When the niobium iridium selenide NbIrSe₄ (Cm, #8) is calculated with r2SCAN+rVV10, the average electron effective mass is 0.70 m0.

We ran r2SCAN+U+rVV10 on MnAu2I4 (I-42m) and found that its average electron effective mass is 0.24 m0.

We ran r2SCAN on CaPdF5 (Immm) and found that its average electron effective mass is 2.10 m0.

We ran r2SCAN+U on MnV3O9 (C2/c) and found that its average electron effective mass is 16.00 m0.